When Ta₃ZrW₂C₃ (tantalum zirconium tungsten carbide) (space group No. 156) is calculated with r2SCAN, the density of states within about 0.2 eV of the Fermi level is 0.454 states/eV per atom.
When YRh₂NiB (yttrium rhodium nickel boride) (space group No. 123) is calculated with HSE06, the density of states within about 0.2 eV of the Fermi level is 0.052 states/eV per atom, the shear modulus (Hill average) is 87.40 GPa, the Young's modulus (Hill average) is 227.0 GPa, the elastic constant C11 is 350.9 GPa, the elastic constant C12 is 125.5 GPa and the elastic constant C13 is 107.2 GPa.
We ran r2SCAN-L on LaTiNiAs₂ (lanthanum titanium nickel arsenide) (space group No. 119) (on the lattice of SrTiNiAs2) and found that its density of states within about 0.2 eV of the Fermi level is 1.013 states/eV per atom.
We ran HSE06 on BaMgZn₂Al₂ intermetallic (space group No. 164) and found that its density of states within about 0.2 eV of the Fermi level is 0.411 states/eV per atom.